{"compound": "amorphous Al63Hf37 oxide", "method": "r2SCAN with HSE06's shift", "remark": "a learned potential made the glass", "calculated Tauc bandgap Eg [eV]": 5.88, "refractive index n at λ = 633 nm": 1.843}
{"compound": "glassy (La2O3)0.29(TiO2)0.4(WO3)0.31", "method": "r²SCAN", "remark": "a learned potential made the glass", "dielectric constant κ (static)": 19.9}